Computed values

[PBE0-D3(BJ) on r²SCAN+rVV10 geometries] amorphous SiO2 containing one OH for every six silicon atoms (simulated as Si36O75H6), reaction Si-OH + HF → Si-F + H2O of one molecule with one Si-OH bond, one 1.62 Å bond chosen for a low-energy saddle point, first coordination shell 4 O around the attacked Si and 1 H + 1 Si around the leaving O, whose bond angle is 122° (remark: not checked against measurements; the glass is a bond-switching model; counted from a lower form of the glass): E(pre-reaction complex) − E(empty glass) − E(free molecule) = -0.43 eV
[PBEsol ΔSCF on r²SCAN+rVV10 geometries] pristine aluminum (111) substrate, N atom (bonded to 2 C and Hf; one of 2 alike) of intact adsorbed Hf(NMe2)4, surface concentration Γ = 0.91 nm⁻² (remark: not checked against measurements; the hole is probably overscreened in this small cell; a charge-transfer final state, so the main line may lie higher): work-function-corrected N 1s BE shift (adsorbate-free surface Φ added) relative to N bonded to 2 C and Hf in gas-phase TDMAHf = -0.26 eV
[a collision-limit estimate on CCSD(T)//PBE0-D3(BJ)] the gas-phase reaction Mo(nPr)Cl5 → MoCl5 + nPr (remark: not checked against measurements): log10(k∞,max/s⁻¹) at 200 °C = 10.6, log10(k∞,max/s⁻¹) at 300 °C = 12.3
[r²SCAN-D4//ωB97X-D3(BJ)] gas-phase dissociative ionization e⁻ + SeH(iPr) → Se(iPr)⁺ + H + 2 e⁻ (remark: not checked against measurements): minimum energy thermochemically required for the reaction at 0 K = 11.63 eV
[RPBE//rev-vdW-DF2] Ti(CH3CH(CH3)O)4* → Ti(CH3CH(CH3)O)3* + CH3CH(CH3)O* on the Al-terminated Al3Ti(110) surface (remark: this method puts whole depositions too far uphill): surface reaction energy ΔE, each adsorbate in its own cell = -0.54 eV
[ωB97M-V//ωB97X-D3(BJ)] gas-phase dissociation Mg(NH2)(OiPr)⁻ → Mg(OiPr) + NH2⁻ (remark: not checked against measurements): dissociation energy at 0 K = 3.16 eV
[transition-state theory on r²SCAN+rVV10] organosilicate glass (SiCOH) with 25% of the bridging O atoms replaced by CH2 (Si32C16O48H32 supercell), reaction Si-C + H2O → Si-OH + H-C of one molecule with one Si-C bond, for one representative 1.87 Å Si–C bond, attacked Si coordinated by 2 O and 2 C, leaving C by 2 H and 2 Si, at 108°, 108° and 120° to the breaking bond (remark: not checked against measurements; the glass is a bond-switching model; may be several orders of magnitude too high; no tunnelling or back reaction): log₁₀ k (k in s⁻¹, from the reactant complex, 25 °C) = -24.5, log10 of the reaction rate per bond in s⁻¹ at 25 °C, in equilibrium with the gas at 1 bar = -25.2
[detailed balance with unit sticking on RPBE//rev-vdW-DF2] Al(CH3CH(CH2)CH3)F2 adsorbed at the Al/Ir-terminated (110) face of IrAl (remark: the same calculation in rev-vdW-DF2 missed its lab check on binding energies): base-10 logarithm of the desorption rate constant in s⁻¹ at 200 °C = 6.6, base-10 logarithm of the desorption rate constant in s⁻¹ at 300 °C = 8.6, base-10 logarithm of the desorption rate constant in s⁻¹ at 400 °C = 10.0
[TASK on r²SCAN+rVV10 geometries] shorted metal-ferroelectric-metal structure of Pca2_1 Hf0.5Zr0.5O2(001) with B-terminated ZrB2(0001) as top and bottom electrodes, ferroelectric: ordered alloy, 8 cation layers, single domain, electrodes: AlB2-type ZrB2 strained to the ferroelectric, interfaces: abrupt, polarization reference: cubic fluorite (remark: not checked against measurements): out-of-plane electric field E_film (negative if opposed to the polarization P) = 2.6 MV/cm
[B3LYP-D4/C-PCM] the first intermediate in the aqueous cleavage of the Si-Si bond of Si(OH)F2-SiH3 (a cluster model of silicon) by HF, 3 further explicit waters, etchant at 1 mol/L, associative path; at this point: adduct: distance between the central Si and the leaving Si = 2.346 Å
[r²SCAN with HSE06 band edges + a polaron self-interaction correction] Si2ON2 (Cmc21), Er on Si's site, in the growth that favours it most, with chemical potentials relative to the elements of -4.05 eV for Er and -1.6 eV for Si (remark: not converged with the cell's size; the guest's 4f shell is frozen; not checked against measurements): charge-state 0 formation energy (EF at the VB maximum) = 5.43 eV
[PBEsol (partly with r²SCAN force constants) + T-matrix and Boltzmann transport] C (Fd-3m), V on C's site, charge -1, 2 unpaired electrons, no free-carrier scattering (remark: the same calculation in r2SCAN missed its lab check on dopants that give free carriers; leaves out scattering by the defect's spin or reorientation; from a small supercell, whose images affect the defect strongly): defect concentration at which κ_latt(300 K) is 10% below its defect-free value = 1.4e+18 per cm³, defect concentration at which κ_latt(300 K) is 50% below its defect-free value = 2.1e+19 per cm³
[ωB97M-V/SMD//B3LYP-D4] In-N bond breaking by HF(aq) in InN modeled as an InCl2(H2O)-NH2 cluster, 3 additional explicit water molecules, 1 M etchant, pathway in which the metal first binds the incoming group (remark: this method missed its lab check; includes the metal's uptake of water; the metal may hold too few waters): Gibbs free energy of the reactant complex relative to the separated reactants at 25 °C = -34.0 kJ mol⁻¹, Gibbs free energy change at 25 °C from the separated reactants to transition state 1 (In-F bond-forming step) = 2.4 kJ mol⁻¹, G(intermediate) − G(separated reactants) at 25 °C (bond intact, new non-aqua ligand on the metal) = -41.2 kJ mol⁻¹, Gibbs free energy of TS2 (In–N bond cleavage) relative to the separated reactants at 25 °C = 19.5 kJ mol⁻¹, relative free energy of the product complex (PC) at 25 °C, with the sum of the isolated reactants set to zero = -11.4 kJ mol⁻¹
[PBEsol on r²SCAN geometries] interstitially incorporated Ru in amorphous W64B20N16, geometry-optimized from the largest cavities, site average (remark: not checked against measurements; a learned potential made the glass): heat of solution relative to bulk Ru = 0.50 eV
[r²SCAN+rVV10] fluorinated bixbyite In2O3(111) slab with a bridging F surface density of 3.4 nm⁻², etch step *InF2 + HCl(g) → *InF2-Cl + H (on 1 O) (HCl splitting its H-Cl bond), cell area 1.78 nm²: E_HOMO − E_vac of the slab before reaction = -7.26 eV, energy of the lowest unoccupied state of the initial slab, referenced to vacuum = -5.52 eV, Δμz per cell (surface with adsorbed products − initial surface, z pointing out of the surface) = -0.21 e Å
[r²SCAN+rVV10] GeCl4 on the bare molybdenum (110) surface, coverage 0.89 per nm², reacted: split into Ge (on Mo) and 4 × Cl (on Mo), 4 Ge-Cl bonds opened: shortest bond from adsorbate Ge to surface Mo = 2.49 Å, shortest bond from adsorbate Cl to surface Mo = 2.44 Å
[optB88-vdW//rev-vdW-DF2] AlI3 on Cu(111) (remark: the same calculation in rev-vdW-DF2 missed its lab check): binding energy to the surface (negative if bound) = -2.34 eV, formation energy E_f with respect to solid aluminum and gaseous HI and H2 = -5.29 eV
[r²SCAN+rVV10] amorphous phase of HfAl2O5, one He atom, at one supercell's bottleneck, ringed by 4 Al, 2 Hf and 6 O atoms and centred 1.55 Å from the nearest atom of the empty host, with a closest He–O contact of 2.06 Å (remark: not checked against measurements; a learned potential made the glass): energy barrier for permeation from the gas phase to the highest saddle point on the most favourable path through the glass = 1.15 eV, diffusion energy barrier ΔE_diff (top of the easiest pathway through the glass, with the lowest-energy site as zero) = 0.77 eV, change in the permeation barrier due to zero-point motion = 0.06 eV
[ωB97M-V//ωB97X-D3(BJ)] gaseous WHF, name: fluorohydridotungsten (remark: not checked against measurements): ionisation energy (vertical) = 8.48 eV, adiabatic ionization energy (AIE) = 8.26 eV, vertical electron affinity (VEA) = 1.13 eV
[r²SCAN ΔSCF on r²SCAN+rVV10 geometries] amorphous Al2O3 with 7.2 F per nm², surface Al atom (bonded to 3 O and F, and to Cl of the adsorbate; 3.0 Å below the adsorbate-free surface's top heavy atom) beside reacted HfCl4 (split into Cl3Hf (on F and O) and Cl (on Al)), coverage 0.90 per nm² (remark: its lab check passed, but had no case like this; one small patch, and a learned potential made the glass; the surface is metastable, as it has a lower form; its calibration, in a metal, may not carry over; other products may be lower): binding energy Eb of the aluminum 2p3/2 level with respect to the vacuum level of the surface without adsorbates (calibrated to one measured line) = 81.05 eV
[r²SCAN] N vacancy near the Si3N4/polar-Al0.25Ga0.75N interfaces, interface 2 between Al0.25Ga0.75N (N face, (000-1)) and amorphous Si3N4, 3.7 Å into the Si3N4, 3 Si nearest neighbours (remark: one site in one model; one charge is only metastable; the glass itself may hold the carrier; the same calculation in HSE06 missed its lab check): (+2/+1) charge transition level above the VBM of Al0.25Ga0.75N = -0.02 eV
[r²SCAN + T-matrix and Boltzmann transport] 4H-SiC, P_C center, 4H, C(k) site, q = +1, defect concentration 1×10²⁰ cm⁻³, free-carrier scattering neglected, directionally averaged (remark: this method missed its lab check on dopants that give free carriers; the defect's scattering is probably a little low): κ_lat at 300 K with the defect modeled as a pure force-constant perturbation = 343 W/(m·K)
[rev-vdW-DF2 on r²SCAN+rVV10 geometries] Si22C22O33H66 supercell representing low-k OSG (SiCOH) with one terminal methyl per Si, reaction Si-O + H2 → Si-H + H-O of one molecule with one Si-O bond, site selected as typical, Si–O distance 1.63 Å, first shell of 3 O and 1 C for the attacked Si and 2 Si for the leaving O, Si–O–Si = 133° (remark: the same calculation in r2SCAN+rVV10 missed its lab check on reaction energies; the glass is a bond-switching model): overall reaction energy from the free gas molecule and guest-free glass to the product (negative if downhill) = 1.14 eV
[ωB97M-V/SMD//B3LYP-D4 with 12 explicit outer waters and a learned potential's vibrations] aqueous conversion of [Ga(C3H6NO2)(H2O)4]²⁺ (octahedral, singlet, ligand bound by 1 amine N and 1 carboxyl O) to [Ga(C3H7NO2)(OH)(H2O)4]²⁺ (octahedral, singlet, ligand bound by 1 carboxyl O, protonated at amine N), balanced by liquid water; ligand, in any protonation state: L-alaninate (remark: not checked against measurements; unsure by about 10 kJ/mol): change in standard Gibbs free energy at 25 °C = 23.0 kJ mol⁻¹